First-principles data

Crystal, Case, Functional, Remark, Stable charge with the Fermi level at the VBM of GaN [e], Stable charge with the Fermi level at the CBM of GaN [e]
O vacancy with added H near the interface of SiO2 on the polar faces of GaN, "a-SiO₂/GaN(0001) Ga-face, interface 1, 0.7 Å into the a-SiO₂", r2SCAN, one site in one model; shallow levels aren't counted; the passivant doesn't stay bonded at the defect; includes a wider rearrangement of the stack, 3, -1